simple cubic Bi; PBE; DOS near E_F (about ±0.2 eV): 0.566 states/eV per atom; average Fermi velocity: 16.38 10⁵ m/s
Zr2Ti3N5 [I4/mmm], biaxially strained by +1.5% in the (001) plane; r2SCAN; DOS near E_F (about ±0.2 eV): 0.424 states/eV per atom
MoPtS3Se [Pm]; LDA; DOS near E_F (about ±0.2 eV): 0.303 states/eV per atom; maximum local spin moment: 0.000 μB
MoReSe4 [P-6m2], P = 4.5 GPa; r2SCAN; DOS near E_F (about ±0.2 eV): 0.452 states/eV per atom
L12 NiAu3 [Pm-3m]; PBEsol (remark: doubtful); DOS near E_F (about ±0.2 eV): 0.581 states/eV per atom
Sr2TiMnSe6 [Fm-3m]; TPSS; DOS near E_F (about ±0.2 eV): 0.443 states/eV per atom; degree of spin polarisation around E_F: 26.64 %; maximum local spin moment: 3.137 μB
δ-NbN, P = 2.5 GPa; r2SCAN (remark: doubtful); DOS near E_F (about ±0.2 eV): 0.454 states/eV per atom
La2CuIn [P4/mmm], on the lattice of La2CuAl; PBE; DOS near E_F (about ±0.2 eV): 1.117 states/eV per atom; average Fermi velocity: 2.664 10⁵ m/s
Zr3Pt [P6_3/mmc]; LDA; DOS near E_F (about ±0.2 eV): 1.043 states/eV per atom
LaCoO3 [Imma]; PBE; DOS near E_F (about ±0.2 eV): 0.801 states/eV per atom; degree of spin polarisation around E_F: -72.21 %; maximum local spin moment: 1.378 μB
SrGa2 [P6/mmm], uniaxially strained by -0.8% along [1-100]; PBE; DOS near E_F (about ±0.2 eV): 0.435 states/eV per atom; average Fermi velocity: 5.595 10⁵ m/s
CdSnSe2Te [R3m]; vdW-DF-cx; DOS near E_F (about ±0.2 eV): 0.457 states/eV per atom